KLiSi₂O₅ (P2₁, no. 4) by r²SCAN -> elastic tensor component C46 2.6 GPa
Na₂UF₆ (P3̄, no. 147) by r²SCAN+U and HSE06 -> highest polar LO phonon frequency 513 1/cm
orthorhombic copper(II) sulfide (Cmcm, no. 63) by r²SCAN -> ħω_max 56 meV
Ti₂VO₂(PO₄)₂ (P2₁/c, no. 14) by r²SCAN+U and HSE06 -> ε∞ 4.16, ionic dielectric constant 7.87, refractive index n 2.04, optical anisotropy Δn 0.196, optical reflectivity at photon energies below Eg 0.117, clamped-ion polarisability 21.5 Å³ per formula unit